* 6-layer stack of BN in Ab Ca Bc Ca Ab Bc stacking, site letters run upward through the stack, cations lowercase and anions uppercase: HSE06-D3(BJ) on r²SCAN+rVV10 geometries (remark: not checked against measurements) electrostatic potential step (vacuum above minus below) 118.8 mV, out-of-plane 2D polarization (positive upward) 1.052 pC/m
* bilayer of GaSe-type Ga2SSe (Se-Ga-Ga-S from the bottom) on PtSe2 in AbC CaaC stacking, sites labeled bottom to top, uppercase for anions and lowercase for cations, strained to the same lattice parameter: rev-vdW-DF2 (remark: not checked against measurements) electrostatic potential step (vacuum above minus below) -165.0 mV
* top-layer SnSSe (S-Sn-Se from the bottom) over bottom-layer GaSe, AbbA CbA stacking, sites labeled bottom to top, uppercase for anions and lowercase for cations, strained to the same lattice parameter: rev-vdW-DF2 (remark: not checked against measurements) electrostatic potential step (vacuum above minus below) 148.7 mV, interlayer shear mode of rigid layers 17.7 cm-1, interlayer breathing mode of rigid layers 26.4 cm-1
* a bilayer of GaSe-type Ga2SSe (S-Ga-Ga-Se from the bottom) on ZrS2 in AbC BccB stacking, sites lettered from the bottom, anions in capitals, strained to a common lattice: optB86b-vdW (remark: not checked against measurements) electrostatic potential step (vacuum above minus below) 281.7 mV, interlayer shear mode of rigid layers 13.4 cm-1, interlayer breathing mode of rigid layers 33.2 cm-1
* PtSSe (S-Pt-Se from the bottom) on PtSe2 bilayer with the PtSe2 layer on AbC and the PtSSe layer on BcA sites, sites labeled bottom to top, uppercase for anions and lowercase for cations, strained to the same lattice parameter: HSE06-D3(BJ) on r²SCAN+rVV10 geometries (remark: not checked against measurements) electrostatic potential step (vacuum above minus below) 649.3 mV
* a bilayer of SnSSe (Se-Sn-S from the bottom) on HfSe2 in AbC CaB stacking, sites lettered from the bottom, anions in capitals, strained to a common lattice: rev-vdW-DF2 (remark: not checked against measurements) electrostatic potential step (vacuum above minus below) -248.3 mV
* bilayer of α-In2Se3-type In2Te3 (fourfold side down) in AbBcA BaAcB stacking, site letters run upward through the stack, cations lowercase and anions uppercase: r²SCAN+rVV10 (remark: not checked against measurements; rough, as the gap is nearly or fully closed; a layer's own planes slip at some shifts, so it may keep its form only by symmetry) electrostatic potential step (vacuum above minus below) -1851.5 mV, electron transfer from the lower layer to the upper -3.90 ×10¹² cm⁻²
* AbbA AcB structure of the antiparallel (AP) bilayer with CdCl2 above GaSe, sites labeled bottom to top, uppercase for anions and lowercase for cations, strained to the same lattice parameter: HSE06-D3(BJ) on r²SCAN+rVV10 geometries (remark: not checked against measurements) electrostatic potential step (vacuum above minus below) 26.2 mV
* bilayer of GaSe-type GaInSe2 (Se-Ga-In-Se from the bottom) in AbbA BccB stacking, site letters run upward through the stack, cations lowercase and anions uppercase: optB86b-vdW (remark: not checked against measurements) electrostatic potential step (vacuum above minus below) -421.7 mV, interlayer shear mode of rigid layers 13.4 cm-1, interlayer breathing mode of rigid layers 23.8 cm-1
* a bilayer of GaSe-type GaInSe2 (Se-In-Ga-Se from the bottom) on ZrSe2 midway between AbC AbbA and AbC BccB stacking, sites lettered from the bottom, anions in capitals, strained to a common lattice: HSE06-D3(BJ) on r²SCAN+rVV10 geometries (remark: not checked against measurements) electrostatic potential step (vacuum above minus below) 308.1 mV
* bilayer of H-MoSTe (Te-Mo-S from the bottom) on MoSe2 in AbA AbA stacking, sites labeled bottom to top, uppercase for anions and lowercase for cations, strained to the same lattice parameter: optB86b-vdW (remark: not checked against measurements) electrostatic potential step (vacuum above minus below) -1356.6 mV
* HfSSe on GaSe with the Se plane at the interface (Se-Hf-S upward), AbbA BaC stacking, sites labeled bottom to top, uppercase for anions and lowercase for cations, strained to the same lattice parameter: rev-vdW-DF2 (remark: not checked against measurements) electrostatic potential step (vacuum above minus below) 33.7 mV, interlayer shear mode of rigid layers 11.0 cm-1, interlayer breathing mode of rigid layers 26.5 cm-1